DFT results

Crystal & System & Theory & Remark & Shortest Mo_ads–Mo_surf distance [Å] & Nearest surface Mo distance from adsorbate N [Å] & Longest Mo-N bond length in the adsorbate [Å] & Longest C-N bond length in the adsorbate [Å] \\
\hline
Mo(N(CH$_{3}$)$_{2}$)4 adsorbed on Mo(321) precovered with 10.8 O per nm² & slab area 1.67 × 10⁻¹⁴ cm² per cell & rev-vdW-DF2 & the layer rearranges into a higher form than its reference, and a lower one may exist & 2.69 & 2.17 & 2.14 & 1.49 \\